1. Fe2Pt (Cmmm): PBEsol+DMFT largest lasting magnetic moment of any d shell in the paramagnetic regime 2.216 μ_B, maximum equal-time d-shell moment 2.604 μ_B
2. orthorhombic W3MoC4 (Cmm2, no. 35): PBEsol+DMFT largest lasting magnetic moment of any d shell in the paramagnetic regime 0.027 μ_B, maximum equal-time d-shell moment 1.698 μ_B, quasiparticle mass renormalisation 1.015
3. rhombohedral TiAlH6 (R-3, no. 148): PBEsol+DMFT largest lasting magnetic moment of any d shell in the paramagnetic regime 0.362 μ_B, maximum equal-time d-shell moment 1.549 μ_B, quasiparticle mass renormalisation 1.444
4. tetragonal HfNbZnIn (P4mm, no. 99): PBEsol+DMFT largest lasting magnetic moment of any d shell in the paramagnetic regime 0.098 μ_B, maximum equal-time d-shell moment 1.748 μ_B, quasiparticle mass renormalisation 1.056
5. VSeCl (C2/m), on the lattice of VSCl: PBEsol+DMFT largest lasting magnetic moment of any d shell in the paramagnetic regime 0.887 μ_B, maximum equal-time d-shell moment 1.998 μ_B, quasiparticle mass renormalisation 2.158
6. orthorhombic Ta3Nb2W (Cmmm, no. 65): PBEsol+DMFT largest lasting magnetic moment of any d shell in the paramagnetic regime 0.129 μ_B, maximum equal-time d-shell moment 1.734 μ_B, quasiparticle mass renormalisation 1.049
7. full-Heusler TaFe2Al (Fm-3m), +2.4% biaxial strain in the (110) plane: PBEsol+DMFT largest lasting magnetic moment of any d shell in the paramagnetic regime 0.058 μ_B, maximum equal-time d-shell moment 1.642 μ_B
8. trigonal V4Te7Se (P3m1, no. 156): PBEsol+DMFT largest lasting magnetic moment of any d shell in the paramagnetic regime 1.245 μ_B, maximum equal-time d-shell moment 2.196 μ_B
9. orthorhombic Hf3ScCo2 (Fmm2, no. 42): PBEsol+DMFT largest lasting magnetic moment of any d shell in the paramagnetic regime 0.102 μ_B, maximum equal-time d-shell moment 1.429 μ_B, quasiparticle mass renormalisation 1.097
10. alpha-molybdenum(III) chloride: PBEsol+DMFT largest lasting magnetic moment of any d shell in the paramagnetic regime 2.019 μ_B, maximum equal-time d-shell moment 2.411 μ_B
11. cubic ZrNbRu2 (Fm-3m, no. 225): PBEsol+DMFT largest lasting magnetic moment of any d shell in the paramagnetic regime 0.152 μ_B, maximum equal-time d-shell moment 1.732 μ_B, quasiparticle mass renormalisation 1.181
12. Ti3W3Au2 (R32): PBEsol+DMFT largest lasting magnetic moment of any d shell in the paramagnetic regime 0.137 μ_B, maximum equal-time d-shell moment 1.602 μ_B
13. monoclinic TaW2MoP4 (C2, no. 5): PBEsol+DMFT largest lasting magnetic moment of any d shell in the paramagnetic regime 0.097 μ_B, maximum equal-time d-shell moment 1.723 μ_B, quasiparticle mass renormalisation 1.030
14. Ca2FeWO6 (Fm-3m): PBEsol+DMFT largest lasting magnetic moment of any d shell in the paramagnetic regime 4.666 μ_B, maximum equal-time d-shell moment 4.699 μ_B
15. Mg3MoP4 (Pmn21), -0.5% uniaxial strain along [100]: PBEsol+DMFT largest lasting magnetic moment of any d shell in the paramagnetic regime 0.053 μ_B, maximum equal-time d-shell moment 1.747 μ_B
16. tetragonal Fe2CoPt2Ni (P4mm, no. 99): PBEsol+DMFT largest lasting magnetic moment of any d shell in the paramagnetic regime 2.624 μ_B, maximum equal-time d-shell moment 2.842 μ_B